Computed values

- UB2O6, Zn substituting for B in a sheet, 1 in 6: DFT (PBEsol) (remark: doubtful) ionization potential 7.75 eV
- trigonal MgLaAu2Zn2(11-20) surface in P-3m1, #164, film thickness 4.5 Å: DFT (r2SCAN) density of states within about 0.2 eV of the Fermi level 0.727 states/eV per atom
- cubic Ti6Al2O in Fm-3m, #225, substitutional Pb on the Ti site (PbTi), site fraction 1/24: DFT (r2SCAN) substitution energy 2.84 eV
- monoclinic ordered ZnSe0.5Te0.5 in Cm, #8, substitutional I on the Se site (ISe) (site 2 of 2), 25% I substitution: DFT (r2SCAN) calculated widest gap near the Fermi level 1.493 eV, calculated gap between filled and empty levels 0.000 eV [measured: undoped ZnSe0.5Te0.5 (alloy, F-43m): band gap = 2.12 eV]
- Ga3AlP3As in Pmm2, (010) surface, 9.7 Å film: DFT (LDA) (remark: doubtful: it includes the strain energy of another functional's geometry) surface energy 0.95 J/m2
- tetragonal LaYMg2Cd4 in P4/mmm, #123: vdW-DF-cx density of states within about 0.4 eV of the Fermi level 0.393 states/eV per atom
- Ga6PAs2Sb3 in Cm, neutral P-on-Ga antisite (next to 2 As and 2 Sb), 36-atom cell, from the pure elements: DFT (r2SCAN) (remark: doubtful) formation energy 2.21 eV
- VPt8 in I4/mmm: MACE-MPA-0 (machine-learned potential) bulk modulus 267 GPa
- monoclinic Mn2SCl2 in C2/m, #12, neutral S-on-Cl antisite (SCl), periodic cell with 30 atoms: r2SCAN+rVV10 mean outward shift of the defect site's first shell of neighbours -0.112 Å, largest shift of a host atom 0.152 Å
- rhombohedral Y4CuZn2Ga(11-20) surface in R-3m, #166, film thickness 12.4 Å: HSE03 density of states within about 0.2 eV of the Fermi level 0.707 states/eV per atom
- monoclinic CsSnSb(110) surface in C2/m, #12, film thickness 8.4 Å: HISS calculated smallest direct gap 0.863 eV
- tetragonal Ta3Au(110) surface in P4/mmm, #123, film thickness 9.5 Å: DFT (r2SCAN) (remark: doubtful) density of states within about 0.2 eV of the Fermi level 0.867 states/eV per atom
- orthorhombic Sc2RhGa8 in Cmmm, #65, substitutional Hf on the Sc site (HfSc), site fraction 1/6: DFT (PBEsol) density of states within about 0.4 eV of the Fermi level 0.325 states/eV per atom
- monoclinic ordered CaAgTeI0.5Cl0.5 in C2/m, #12: r2SCAN+D3(BJ) volume 29.9 Å³/atom
- monoclinic Ca2SiO4(001) surface in C2/c, #15, film thickness 5.9 Å: HISS (remark: doubtful: it includes the strain energy of another functional's geometry) surface energy 0.73 J/m2
- HfFeCo4 in F-43m, Ni substituting for Co, 1 in 16: DFT (r2SCAN) lattice constant a 6.707 Å, mean distance from the doped site to its 6 nearest neighbours 2.395 Å, change in volume per atom -0.019 %
- Hf5ZrC2P2 in Amm2: PET-OMAD-S (machine-learned potential) formation energy -1.11 eV/atom
- beta-Al2TiO5 in Cmcm, #63, substitutional Fe on the Al site (FeAl), site fraction 1/12: DFT (r2SCAN) lattice constant a 3.603 Å, lattice constant b 9.391 Å, lattice constant c 9.698 Å, mean distance from the doped site to its 6 nearest neighbours 2.008 Å, change in volume per atom 1.064 %
- tetragonal TiPt9Pd2 in P4/mmm, #123, substitutional Cd on the Pd site (CdPd), site fraction 1/4: DFT (r2SCAN) lattice constant a 3.933 Å, lattice constant c 11.84 Å, mean distance from the doped site to its 12 nearest neighbours 2.818 Å, change in volume per atom 0.957 %
- CsCl-type VRu, substitutional Sn on the vanadium site (Sn_V), site fraction 1/16: DFT (PBEsol) density of states within about 0.4 eV of the Fermi level 1.501 states/eV per atom
- trigonal Y3CuGa2Al3 in P31m, #157, neutral Al vacancy (VAl), 27-atom supercell, referenced to the pure elements: r2SCAN+SOC (remark: doubtful: it includes the strain energy of another functional's geometry) formation energy 1.81 eV
- monoclinic Au3Ag8(100) surface in C2/m, #12, film thickness 4.4 Å: DFT (PBEsol) work function 4.61 eV
- cubic Sc6In2O(111) surface in Fm-3m, #225, film thickness 20.5 Å: hybrid DFT (HSE06) work function 3.91 eV
- Ge5Si2C in Cmm2, B substituting for C, 1 in 4: DFT (r2SCAN) substitution energy -1.28 eV